Computed values

[PBEsol] ordered In0.125Ga0.125Al0.75P0.5As0.5 (Imm2, orthorhombic): hole effective mass mh* harmonically averaged over directions = 0.240 m0, alloy formation enthalpy from the Amm2 parent compounds InAl3P2As2 and GaAl3P2As2 = 1.994 meV/atom
[vdW-DF-C09] ScSbSe3 (P21/m, monoclinic): hole effective mass mh* harmonically averaged over directions = 0.662 m0
[PBEsol] Sn2Pb3STe4 (Imm2) (remark: doubtful: the gap is so narrow that the bands may be inverted): hole effective mass mh* harmonically averaged over directions = 0.110 m0
[rev-vdW-DF2] Tl2HgSe2 (Pbam, orthorhombic): hole effective mass mh* harmonically averaged over directions = 1.724 m0